Simulation summary

Crystal & Space group & Functional & Result \\
\hline
Ag2TaSbO6 & Fm-3m & HSE06 & theoretical Eg (direct) 3.85 eV; theoretical E_gap with SO coupling 3.46 eV; theoretical spin-orbit-corrected direct band-gap energy 3.85 eV \\
PbInGaF6 & P312 & HSE06 & theoretical Eg (direct) 4.41 eV; theoretical E_gap with SO coupling 3.91 eV; theoretical spin-orbit-corrected direct band-gap energy 4.11 eV \\
UTaO5 & P222_1 & HSE06 & theoretical Eg (direct) 3.18 eV \\
CsPuSe2 & R-3m & HSE06 & theoretical Eg (direct) 2.27 eV \\
NaCaVCl6 & P-31c & HSE06 & theoretical Eg (direct) 3.08 eV \\
Rb2LiIrF6 & Fm-3m & r2SCAN & theoretical Eg (direct) 2.86 eV; theoretical E_gap with SO coupling 2.59 eV \\
C6H6LiNO4 & P2_1/c & HSE06 & theoretical Eg (direct) 3.95 eV; theoretical E_gap with SO coupling 3.82 eV \\
C6H10BaNiO11 & Cc & HSE06 & theoretical Eg (direct) 5.88 eV \\
C2H6N8O4 & P-1 & HSE06 & theoretical Eg (direct) 3.89 eV; theoretical E_gap with SO coupling 3.86 eV \\
Cs2LiTiF6 & C2/m & HSE06 & theoretical Eg (direct) 3.28 eV \\
YIr3Si7 & R-3c & HSE06 & theoretical Eg (direct) 0.98 eV; theoretical E_gap with SO coupling 0.19 eV; theoretical spin-orbit-corrected direct band-gap energy 0.94 eV \\
Li2Ta4O11 & R-3c & HSE06 & theoretical Eg (direct) 5.18 eV; theoretical E_gap with SO coupling 4.89 eV; theoretical spin-orbit-corrected direct band-gap energy 5.13 eV \\
Na2Cr2TiTe6 & C2/m & HSE06 & theoretical Eg (direct) 0.47 eV \\
C9H6Br3N & P-1 & r²SCAN+rVV10 & theoretical Eg (direct) 3.18 eV \\
C20H26N4NiO8 & P-1 & HSE06 & theoretical Eg (direct) 3.48 eV; theoretical E_gap with SO coupling 3.48 eV \\
PdSe2Br6 & P-1 & HSE06 & theoretical Eg (direct) 2.35 eV; theoretical E_gap with SO coupling 2.23 eV \\